Simulation summary

## Co₆₅Ta₃₅ in the amorphous state, melt-quenched, collinear ferromagnetic initialisation
DFT-PBEsol results
remark: from only two cells; a learned potential made the glass
typical nearest-neighbour Ta–Ta separation: 2.90 Å
typical Ta-to-nearest-Co distance: 2.41 Å
typical nearest-neighbour Co–Co separation: 2.34 Å